DFT results

1. geikielite (MgTiO3) (space group R-3), -4.5% uniaxial strain along [0001], other dimensions held: GGA-PBEsol energy relative to the unstrained structure 18.91 meV per atom, σ (uniaxial, tension positive) -13.03 GPa
2. cubic boron nitride, applied [110]–[001] shear of +4.5%: GFN1-xTB (tight binding) energy relative to the unstrained structure 16.12 meV per atom, τ 19.49 GPa
3. monoclinic Ru2Co2Ni (space group #10), (001) biaxial strain, ε = -3%: CHGNet 0.3.0 (machine-learned potential) energy relative to the unstrained structure 30.35 meV per atom, average in-plane stress (tensile positive) -13.97 GPa
4. rhombohedral Ca2SSe (space group #166), (0001) biaxial strain, ε = -0.75%: WC energy relative to the unstrained structure 1.052 meV per atom, average in-plane stress (tensile positive) -0.814 GPa
5. SnSi5 (space group P3m1), +3% biaxial strain in the (0001) plane: r²SCAN energy relative to the unstrained structure 22.82 meV per atom, average in-plane stress (tensile positive) 5.189 GPa
6. BeCd2O3 (space group Imm2), -2.4% biaxial strain in the (001) plane, other dimensions held: MACE-MPA-0+D3(BJ) (machine-learned potential) energy relative to the unstrained structure 12.10 meV per atom, average in-plane stress (tensile positive) -6.829 GPa
7. InGa2AlP4 (space group P-4m2), -0.5% biaxial strain in the (001) plane: SevenNet-0 (machine-learned potential) energy relative to the unstrained structure 0.348 meV per atom, average in-plane stress (tensile positive) -0.503 GPa
8. trigonal BaCaAg2As2 (space group #164), (11-20) biaxial strain, ε = +2%: GGA-PBEsol energy relative to the unstrained structure 5.693 meV per atom, average in-plane stress (tensile positive) 1.920 GPa
9. rhombohedral In2Al5As6Sb (space group #160), (0001) biaxial strain, ε = -0.75%: MACE-MPA-0+D3(BJ) (machine-learned potential) energy relative to the unstrained structure 1.165 meV per atom, average in-plane stress (tensile positive) -1.010 GPa
10. tetragonal Cu2AlBSe4 (space group #82), +3% uniaxial strain parallel to [001]: r²SCAN energy relative to the unstrained structure 3.940 meV per atom, σ (uniaxial, tension positive) 2.267 GPa
11. tetragonal yttrium oxytelluride (space group #139), +1.6% uniaxial strain parallel to [100]: SevenNet-l3i5 (machine-learned potential) energy relative to the unstrained structure 2.010 meV per atom, σ (uniaxial, tension positive) 2.050 GPa
12. trigonal SnBi4S7 (space group #164), -2.4% uniaxial strain parallel to [11-20]: LDA energy relative to the unstrained structure 3.524 meV per atom, σ (uniaxial, tension positive) -1.948 GPa
13. rhombohedral AlBP2 (space group #160), applied [1-100]–[0001] shear of +3.6%: CHGNet 0.3.0 (machine-learned potential) energy relative to the unstrained structure 1.703 meV per atom, τ 0.993 GPa
14. monoclinic scandium tantalate (space group #15), (001) biaxial strain, ε = -2.4%: r²SCAN energy relative to the unstrained structure 11.08 meV per atom, average in-plane stress (tensile positive) -7.012 GPa
15. tetragonal InAlN2 (space group #122), -0.5% uniaxial strain parallel to [001]: AM05 energy relative to the unstrained structure 0.137 meV per atom, σ (uniaxial, tension positive) -0.594 GPa
16. zincblende gallium nitride, (110) biaxial strain, ε = -1.2%: GGA-PBEsol energy relative to the unstrained structure 4.316 meV per atom, average in-plane stress (tensile positive) -4.998 GPa